DFT results

Nb5Ag (Cmmm), -1.5% uniaxial strain along [100] by HSEsol → mean atomic volume 17.2 Å^3/atom
BeZn3S2Se2 (Amm2) by rSCAN (remark: doubtful: it includes the strain energy of another functional's geometry) → enthalpy of formation -0.92 eV/atom
Ta3Fe3Ni3AlGa2 (Imm2) by GGA-PBEsol → magnetic moment 0.33 μB/atom
TaNb3V2C3 (P3m1) by HSE → calculated bandgap energy 0.00 eV
Na2PdC2 (P-3m1), -3.6% uniaxial strain along [0001], other dimensions held by GGA-PBEsol → E(ε) − E(0) 31.51 meV per atom, uniaxial stress (tension positive) -16.65 GPa
InGa5P5As (P3m1) by GGA-PBEsol (remark: doubtful) → average high-frequency dielectric constant 11.32, Tr(κ_L)/3 at 300 K 29.99 W/m-K, lattice thermal conductivity perpendicular to the c axis at 300 K 34.96 W/m-K, κ_L,c(300 K) 20.05 W/m-K, direction-averaged lattice contribution to the thermal conductivity at 300 K with every element isotopically pure 31.09 W/m-K, zero-frequency electronic refractive index (directional average) 3.365
Pd3Au (I4/mmm) by HSE12 → calculated bandgap energy 0.00 eV
Ag2CdPbS2Se2 (Fmm2), +2.4% shear strain between [100] and [010] by MACE-MPA-0 (machine-learned potential) → E(ε) − E(0) 0.182 meV per atom, τ 0.087 GPa